Simulation summary

[r2SCAN+rVV10] C5H8N2O4S (P2_1/c): energy of formation = -0.5 eV/atom
[r2SCAN meta-GGA] Ca2NiIr4Ge3 (P-4m2): energy of formation = -0.6 eV/atom
[r2SCAN meta-GGA] RhFe6V (P4/mmm): energy of formation = -0.1 eV/atom
[r2SCAN+rVV10] VRb2S3 (Cmcm): energy of formation = -1.4 eV/atom
[r2SCAN+rVV10] AgBaTe2S4 (I-42m): energy of formation = -0.6 eV/atom
[r2SCAN meta-GGA] Ba2Pt6ZnSi (R-3m): energy of formation = -0.8 eV/atom
[r2SCAN meta-GGA] Lu5Si3B (P6_3/mcm): energy of formation = -0.6 eV/atom
[r2SCAN+rVV10] Zn2SiTe4 (I-42m): energy of formation = -0.3 eV/atom
[r2SCAN+U] KV4O10 (Cmcm): energy of formation = -2.4 eV/atom
[r2SCAN+rVV10] BaK3I4 (P6_3/mmc): energy of formation = -1.7 eV/atom
[r2SCAN meta-GGA] PtNi8Ca3 (R-3m): energy of formation = -0.3 eV/atom
[r2SCAN meta-GGA] PbGeF6 (R-3): energy of formation = -2.7 eV/atom
[r2SCAN meta-GGA] CuNiBa6 (P-31c): energy of formation = 0.0 eV/atom
[r2SCAN+rVV10] TiCe2K2S6 (C2/m): energy of formation = -1.9 eV/atom
[r2SCAN+rVV10] LaPdBi2 (P4/nmm): energy of formation = -0.8 eV/atom
[r2SCAN+rVV10] C22H16Cd3N30S6 (P-1): energy of formation = 0.2 eV/atom
[r2SCAN meta-GGA] Co2PdAl3 (P4/mmm): energy of formation = -0.6 eV/atom
[r2SCAN+U] U2NiO6 (P321): energy of formation = -3.0 eV/atom
[r2SCAN meta-GGA] YCO3F (P-62m): energy of formation = -2.9 eV/atom
[r2SCAN meta-GGA] Mg3Pd3Ga2 (Cmcm): energy of formation = -0.6 eV/atom
[r2SCAN meta-GGA] Au2Pd9Fe (P4/mmm): energy of formation = -0.1 eV/atom
[r2SCAN+rVV10] AuTl5Cl4 (I4/m): energy of formation = -0.9 eV/atom
[r2SCAN+rVV10] Hg2TlKCl8 (P-1): energy of formation = -1.1 eV/atom
[r2SCAN+rVV10] ZnBa2GeN (P2_1/m): energy of formation = -0.6 eV/atom